HSE predicts that a Mg_C center in 3C-carborundum [F4̄3m] (charge +1, 1 unpaired electron, Mg relaxed off the site, like an interstitial beside a vacancy) (remark: rough, as its electronic state depends on the k-points) has a shortest Mg–C distance among the neighbors of Mg and of its initial site of 2.09 Å, a Mg–C bond-stretching force constant (closest C atom among the neighbours of Mg and of its original site) of 6.0 eV/Å², a d(Mg–C) for the 2nd–3rd closest C neighboring Mg or its starting site of 2.13 Å, a Mg–C stretching force constant for the 2nd to 3rd nearest C atoms among the neighbors of Mg and of its initial site of 4.6 eV/Å², a length of each of the 3 shortest Mg–Si contacts, counting neighbors of Mg and of its unrelaxed position of 2.27 Å and a Mg–Si stretching force constant for the 3 nearest Si atoms among the neighbors of Mg and of its initial site of 11.5 eV/Å².